Computed values

crystal	case	functional	remark	result
F/Si0.5Ge0.5(100)-(2×1) at a coverage of one F on each dimer atom	etch step F2(g) → F (on a further Ge and a further Ge) + F (on the site's own Ge), with the surface's Ge-Ge and Ge-F parted, and Ge-F formed (the first reaction of F2 near the Ge-Ge back bond of (*Ge)(*Si)GeF2; once the site has reacted with 1 F2), at a site with one Ge that starts bonded to F at 1.72, F at 1.78, Si at 2.40 and Ge at 2.43 Å, 1.22 nm² cell	r2SCAN+rVV10	one random arrangement of the alloy	dipole change Δμ per cell along the outward surface normal (adsorbed-product state minus starting surface) -0.15 e Å
Si(OH)3-OH + OH⁻ in water (Si-O bond cleavage)	1 further explicit water, etchant at 1 mol/L, associative path	ωB97M-V/SMD//B3LYP-D4	this method missed its lab check; with so few waters the separated reactants lie too high, so the etchant seems too reactive	Gibbs free energy of the reactant complex relative to the separated reactants at 25 °C -27.3 kJ/mol; Gibbs free energy of the first transition state (Si-O bond formation and H transfer) relative to the separated reactants at 25 °C 20.6 kJ/mol; ΔG(separated reactants → intermediate adduct) at 25 °C -14.2 kJ/mol; ΔG(TS2, Si–O cleavage + H transfer) vs. separated reactants at 25 °C 20.4 kJ/mol; Gibbs energy ΔG of the post-reactive complex relative to the reactants at infinite separation (25 °C) -26.2 kJ/mol
bare AlN(10-10) surface	Ga atom (bonded to 3 C, and to N of the surface) of intact adsorbed GaEt3, coverage 1.08 per nm²	HSE06 ΔSCF on r2SCAN+rVV10 geometries	not checked against measurements; at best metastable, as a reacted form is lower	ΔBE Ga 2p3/2 vs. isolated GaEt3 molecule (Ga bonded to 3 C) -0.97 eV
gaseous BMe2(dmae)	name: (2-dimethylaminoethoxy)dimethylborane	ωB97X-D3(BJ)	-	Hirshfeld charge on B 0.10 e; least positive Hirshfeld group charge among the methyl ligands -0.14 e; maximum Hirshfeld charge on a single methyl ligand -0.13 e; Hirshfeld charge on the 2-dimethylaminoethoxo ligand 0.16 e
4H-silicon carbide	Sc-C pair (ScSi–CSi), 4H polytype, charge -1, C1 symmetry, local vibrational mode: the 3rd highest of 5, in a phonon gap	PBEsol at r2SCAN's lattice	its lab check passed, but had no case like this	harmonic mode frequency ω (96-site supercell, Brillouin zone sampled at one point) 694 cm⁻¹
CHC(O)CHC(O)O* + O* → CC(O)CHC(O)O* + OH* on Rh(100)	-	harmonic transition-state theory on optB88-vdW//rev-vdW-DF2	the same calculation in rev-vdW-DF2 missed its lab check on barriers	log10 of the forward rate constant in site⁻¹ s⁻¹ at 200 °C and unit coverages 2.0; log10 of the forward rate constant in site⁻¹ s⁻¹ at 300 °C and unit coverages 3.8; log10 of the forward rate constant in site⁻¹ s⁻¹ at 400 °C and unit coverages 5.1; common logarithm of the rate constant of the back reaction in s⁻¹ per site, at 300 °C and unit coverages 3.0
tungsten substituting for zinc together with added hydrogen near the amorphous Al2O3/amorphous InGaZn4O7 interface	6.9 Å into the amorphous InGaZn4O7 from interface 1	HSE06 hybrid DFT	one site in one model; not checked against measurements	passivation reaction energy referenced to H2 molecules, with the Fermi level at mid-gap of amorphous InGaZn4O7 (negative = exothermic) -0.88 eV
InGaZnO4 in a low-density amorphous state at 5.53 g/cm³	Ga atom (neighbours O at 1.81, 1.82, 1.85 and 1.86 Å; nearest metal Ga at 3.08 Å; 3.98 Å from the defect) at an O vacancy holding one H (charge 0; as H on metal; the missing O was bonded to 1 Ga and 2 Zn; nearest metals Zn at 1.6 Å, Zn at 1.8 Å, Ga at 2.2 Å, Zn at 3.3 Å and Ga at 3.3 Å)	r2SCAN meta-GGA	not checked against measurements; a learned potential made the glass; this method's Ga and In couplings were 30 to 70% too small in two measured radicals; the isotropic part lacks core polarization; this form is never the stable one in HSE06	isotropic ⁶⁹Ga hyperfine interaction A_iso 91.2 MHz; ⁶⁹Ga hyperfine tensor eigenvalue closest to zero 87.7 MHz; ⁶⁹Ga hyperfine principal value (intermediate in magnitude) 87.9 MHz; largest-magnitude principal value of the ⁶⁹Ga hyperfine tensor 97.9 MHz
fluorite CoSi2 Σ9 (221)[1-10] symmetric tilt grain boundary with Mn replacing Si	0.79 solute atoms per nm²	r2SCAN meta-GGA	-	min. Mn-Si interatomic distance, d_min 2.39 Å; min. Mn-Co interatomic distance, d_min 2.60 Å; Bader charge on the manganese solute 0.59 e; expansion normal to the boundary relative to the clean boundary -0.03 Å
aqueous-phase reaction of HF plus HCl with the low-k SiCOH model cluster Si(OSiH3)(CH3)2–OSiH3 that breaks the Si–O bond	3 further explicit waters, etchant at 1 mol/L, its parts already together, associative path	LC-ωPBE-D3(BJ)/SMD//B3LYP-D4	this method missed its lab check	Gibbs free energy of activation ΔG‡ at 25 °C for the greatest climb from the reactants or any previously reached minimum 80.9 kJ/mol; log10 of the pseudo-first-order Eyring rate constant per bond in s⁻¹ at 25 °C and 1 mol/L preassociated etchant -1.4
α-cristobalite SiO2(101) with 4.9 single silanols per nm²	band of the Hf-O stretch of OH bonded to Hf (mixed with the motion of the slab's own bonds; Hf-O stretch of O bonded to Hf and Si; 2 modes per cell) at the reacting site after the step O-HfI3* + H2O → O-HfI2(OH)* + HI (earlier: HfI4 binds at O-H and loses I as HI), 1.6 nm² cell	DFT (PBEsol)	the product may have lower forms	d_avg of the bonds involved in the stretching mode 1.988 Å
a-In–Ga–Zn–O with cation ratio In:Ga:Zn = 5:1:6	O atom (bonded to 2 In and 2 Zn; 2.88 Å from the defect) at an O vacancy with one H 2.6 Å away (charge -1; as H on metal; the missing O was bonded to 2 In and 2 Zn; the metals nearest to the vacant site are In at 1.6 Å, In at 1.9 Å, Zn at 2.6 Å, Zn at 2.7 Å and Zn at 2.9 Å)	HSE06 on r2SCAN geometries	such values missed their lab check; a learned potential made the glass; it may ionize in a larger cell; metals trap two of the electrons, and in HSE06 such forms are almost never as stable as charge +1	C_Q (e²qQ/h) of ¹⁷O 1.71 MHz